DFT results

Q: What does r2SCAN+rVV10 give for CuAu-I ordered GaInAs$_{2}$?
A: The cell volume per atom is 25.2 Å3/atom.

Q: What does r2SCAN+rVV10 give for Fm-3m NbN(100) on Pnma SrCaSn(100) (remark: this method failed a lab check: work of separation)?
A: The work of interfacial separation is 0.880 J/m².

Q: What does r2SCAN+rVV10 give for Au (111) (Fm$\bar{3}$m) on top of MoS$_{2}$ (0001) (P6$_{3}$/mmc)?
A: The minimum distance across the interface d$_{min}$ is 2.87 Å and the interface dipole potential is 0.481 eV.

Task: estimate the r2SCAN+rVV10 with HSE06 band edges result for SrGa$_{4}$O$_{7}$ (100) (C2/c) deposited on TiO$_{2}$ (100) (P4$_{2}$/mnm).
Answer: ΔE$_{v}$ (film relative to the substrate) 0.506 eV and ΔE$_{c}$ (film relative to the substrate) 1.51 eV

Task: estimate the r2SCAN+rVV10 with HSE06 band edges result for CaF$_{2}$ (110) (Fm$\bar{3}$m) deposited on BaSiN$_{2}$ (010) (Cmce).
Answer: ΔE$_{v}$ (film relative to the substrate) -5.78 eV and ΔE$_{c}$ (film relative to the substrate) -0.428 eV

Q: What does r2SCAN+rVV10 with HSE06 band edges give for the MoP$_{2}$ (111) (Cmc2$_{1}$)/Sb$_{2}$Se$_{3}$ (100) (Pnma) interface (remark: this method failed a lab check: a barrier's change between two metals on one substrate)?
A: The E$_{c}$ − E$_{F}$ at the interface is 0.768 eV and the E$_{F}$ − E$_{v}$ at the interface is 0.573 eV.

Task: estimate the r2SCAN with HSE06 band edges result for CaSi/a-HfO$_{2}$ (remark: a learned potential made the glass; doubtful).
Answer: E$_{F}$ − E$_{v}$ at the interface 4.65 eV

Q: What does r2SCAN+rVV10 with HSE06 band edges give for BiOBr (001) (P4/nmm) deposited on BeTe (110) (F$\bar{4}$3m), fit 2?
A: The ΔE$_{v}$ (film relative to the substrate) is -2.35 eV and the ΔE$_{c}$ (film relative to the substrate) is -1.94 eV.